Simulation summary

r2SCAN+rVV10 gives a gain peak (mostly the Si-H stretch of SiH bonded to three Si) in the infrared difference spectrum (after less before, reacting groups only, field normal to the surface, 20 cm-1 line width) of the step N-H* + SiMe3(NMe2) → N-SiMe3* + HNMe2 on Si(100)-(2×1) surface made up of H–Si–Si–NH2 dimers with all NH2 groups on one side of the row (1.2 nm² cell) (remark: not checked against measurements; this method's intensities are noisy on Si and Ge, and weak ones by twofold or more; the product may have lower forms) a gain in integrated IR intensity per cell, taken as that of one line of matching height of 16 km/mol.

r2SCAN + Boltzmann transport with a constant relaxation time predicts that InZr2N MAX phase (r2SCAN structure) (remark: this method missed its lab check on Hall coefficients for a constant mean free path) has an ordinary low-field Hall coefficient R_H for B ∥ a at 295 K (negative for electrons) of -6.65 ×10⁻¹⁰ m³/C, a 295 K low-field ordinary Hall coefficient (B along c, electrons negative, holes positive) of -5.30 ×10⁻¹⁰ m³/C and a 295 K ordinary Hall coeff. (low field, avg. over directions, − for electrons, + for holes) of -6.20 ×10⁻¹⁰ m³/C.